{"formula": "diamond-cubic germanium", "case": "Au_Ge, at the measured lattice, charge 0, spin 1/2, about Cs symmetry, nucleus: Ge with 4 Ge at 2.44 to 2.45 Å, 2.44 Å from the atom with the most spin, mean of 2 alike", "xc": "PBEsol on HSE06 geometries", "remark": "sensitive to the k-mesh; rough, as it's sensitive to the k-mesh; the isotropic part lacks core polarization", "isotropic ⁷³Ge hyperfine coupling a [MHz]": -6.76, "axial ⁷³Ge hyperfine coupling b (A∥ = a + 2b) [MHz]": -1.97}